Calculated properties

β-Si3N4(0001) with 6.0 NH2 and 6.0 NH per nm², reaction N-H* + As(NMe2)3 → N-As(NMe2)2* + HNMe2 (first ligand exchange), 1.50 nm² cell
functional: r²SCAN+rVV10
length of the new As-N bond in the product: 1.83 Å